According to r2SCAN+rVV10, SnBi4O7 [P-3m1] has an electronic DOS in a window of about ±0.4 eV centered on the Fermi energy of 0.106 states/eV per atom.
According to DFT-LDA, Ti6CN5 [P-3m1] has an electronic DOS in a window of about ±0.4 eV centered on the Fermi energy of 0.366 states/eV per atom.
According to HSE06 hybrid DFT, LiHfSe2 [P-3m1] has an electronic DOS in a window of about ±0.4 eV centered on the Fermi energy of 0.307 states/eV per atom and a max. Γ phonon freq. (computed cell) of 312.5 1/cm.
According to SCAN, ZrMoSi4C6 [Pmm2] has an electronic DOS in a window of about ±0.4 eV centered on the Fermi energy of 0.183 states/eV per atom.
At the r2SCAN+SOC level, ordered BaSrZn0.5Cd0.5 [Amm2] shows an electronic DOS in a window of about ±0.4 eV centered on the Fermi energy of 0.896 states/eV per atom and a mixing energy relative to Ba4ZnCd and Sr4ZnCd in the Cmmm structure of 2.566 meV/atom.
At the optB88-vdW level, ordered Ta0.5Nb0.5Co2Al3 [I4/mmm] (+1% biaxial strain parallel to (100), zero out-of-plane strain) shows an electronic DOS in a window of about ±0.4 eV centered on the Fermi energy of 0.534 states/eV per atom.
According to r2SCAN+SOC, antiperovskite Sc3InN has an electronic DOS in a window of about ±0.4 eV centered on the Fermi energy of 0.461 states/eV per atom.
According to TM, Zr3Ti6CN2 [C2/m] (biaxial ε_∥ = +1.6%, (001) plane) has an electronic DOS in a window of about ±0.4 eV centered on the Fermi energy of 0.720 states/eV per atom, an E(ε) − E(0) of 6.470 meV/atom and a ⟨σ_∥⟩ (tension positive) of 4.400 GPa.
According to r2SCAN+D3(BJ), ordered ReS1.25Se0.75 [Cm] (remark: doubtful: the cells may differ in a second way, such as a distortion that only some of them made, so their differences needn't come from the stated change) has an electronic DOS in a window of about ±0.4 eV centered on the Fermi energy of 0.267 states/eV per atom.
At the HSE12s level, Y3Sb2Se [C2/m] shows an electronic DOS in a window of about ±0.4 eV centered on the Fermi energy of 0.275 states/eV per atom.
At the optB86b-vdW level, HfNbRuN3 [P312] shows an electronic DOS in a window of about ±0.4 eV centered on the Fermi energy of 0.570 states/eV per atom.
At the DFT (PBEsol) level, PtGe [Imm2] shows an electronic DOS in a window of about ±0.4 eV centered on the Fermi energy of 0.442 states/eV per atom and a max. Γ phonon freq. (computed cell) of 274.4 1/cm.
At the optB88-vdW level, ordered CuGe2Sb2.5As0.5 [Cm] shows an electronic DOS in a window of about ±0.4 eV centered on the Fermi energy of 0.184 states/eV per atom.
According to DFT (PBEsol), Cd3Ga3Bi3SeS2 [Cm] has an electronic DOS in a window of about ±0.4 eV centered on the Fermi energy of 0.063 states/eV per atom.
At the BLYP level, AgTlO2 [C2/m] shows an electronic DOS in a window of about ±0.4 eV centered on the Fermi energy of 0.298 states/eV per atom.
At the DFT-LDA level, Pb7Ge9 [P3m1] shows an electronic DOS in a window of about ±0.4 eV centered on the Fermi energy of 0.303 states/eV per atom.
At the r2SCAN meta-GGA level, Ruddlesden-Popper Sr3Fe2O6 [I4/mmm] (+1.5% shear strain between [001] and [110]) (remark: not the ground state) shows an electronic DOS in a window of about ±0.4 eV centered on the Fermi energy of 0.165 states/eV per atom, a spin polarization near the Fermi level of -50.40 %, a maximum local spin moment of 3.730 μ_B, an E(ε) − E(0) of 0.566 meV/atom and a shear stress τ of 0.873 GPa.
According to HSE06 hybrid DFT, LaPtIn3 [Fmm2] has an electronic DOS in a window of about ±0.4 eV centered on the Fermi energy of 0.400 states/eV per atom.
According to HISS, FeRh4 [I4/m] (remark: not the ground state) has an electronic DOS in a window of about ±0.4 eV centered on the Fermi energy of 0.462 states/eV per atom, a spin polarization near the Fermi level of -61.85 % and a maximum local spin moment of 3.596 μ_B.
According to DFT-LDA, Pd6CuAu2Zn3 [Cmmm] has an electronic DOS in a window of about ±0.4 eV centered on the Fermi energy of 0.307 states/eV per atom.
At the HSE06 hybrid DFT level, MnFeNi4Cu2N2 [I4/mmm] (remark: not the ground state) shows an electronic DOS in a window of about ±0.4 eV centered on the Fermi energy of 0.149 states/eV per atom, a spin polarization near the Fermi level of -37.32 % and a maximum local spin moment of 3.724 μ_B.
According to MS-PBEl, TiNbRu4Rh2Al4 [C2/m] has an electronic DOS in a window of about ±0.4 eV centered on the Fermi energy of 0.276 states/eV per atom and a mixing energy relative to TiRu2RhAl2 and NbRu2RhAl2 in the Cmmm structure of -10.22 meV/atom.
At the MS0 level, LaAu2Si2 [Fmmm] shows an electronic DOS in a window of about ±0.4 eV centered on the Fermi energy of 0.252 states/eV per atom.
According to DFT (PBEsol), W4V2CN5 [P3m1] has an electronic DOS in a window of about ±0.4 eV centered on the Fermi energy of 0.492 states/eV per atom, a modulus of rigidity (Hill average) of 184.2 GPa, an E_VRH of 475.1 GPa, a C11 of 684.6 GPa, a C12 of 249.2 GPa and a C13 of 206.5 GPa.
According to r2SCAN meta-GGA, MoAl5 [P6322] has an electronic DOS in a window of about ±0.4 eV centered on the Fermi energy of 0.183 states/eV per atom, a modulus of rigidity (Hill average) of 106.5 GPa, an E_VRH of 252.5 GPa, a C11 of 259.5 GPa, a C12 of 69.76 GPa and a C13 of 61.68 GPa.
At the r2SCAN meta-GGA level, Mo2WRh5 [Amm2] shows an electronic DOS in a window of about ±0.4 eV centered on the Fermi energy of 0.741 states/eV per atom, a max. Γ phonon freq. (computed cell) of 246.5 1/cm and a mixing energy relative to Mo3Rh5 and W3Rh5 in the Amm2 structure of -6.086 meV/atom.
At the DFT (PBEsol) level, Sc4TiVPd6 [C2/m] shows an electronic DOS in a window of about ±0.4 eV centered on the Fermi energy of 0.918 states/eV per atom, a spin polarization near the Fermi level of 12.40 % and a maximum local spin moment of 2.353 μ_B.
According to r2SCAN-L, Pt6MgAl [Fm-3m] has an electronic DOS in a window of about ±0.4 eV centered on the Fermi energy of 0.711 states/eV per atom.
According to r2SCAN meta-GGA, MnCo2InGa2 [I4/mmm] (remark: doubtful) has an electronic DOS in a window of about ±0.4 eV centered on the Fermi energy of 0.602 states/eV per atom, a spin polarization near the Fermi level of 6.87 %, a max. Γ phonon freq. (computed cell) of 264.3 1/cm, a maximum local spin moment of 3.720 μ_B and a mixing energy relative to MnCo2Ga3 and MnCo2In3 in the P4/mmm structure of 25.76 meV/atom.
At the SCAN+rVV10 level, Sc2Au3Ag [P4mm] shows an electronic DOS in a window of about ±0.4 eV centered on the Fermi energy of 0.314 states/eV per atom.
According to HSE06 hybrid DFT, Ti6TaMoGe4 [C2/m] has an electronic DOS in a window of about ±0.4 eV centered on the Fermi energy of 0.571 states/eV per atom.
At the SCAN+rVV10 level, HfScCo [Ima2] shows an electronic DOS in a window of about ±0.4 eV centered on the Fermi energy of 0.959 states/eV per atom.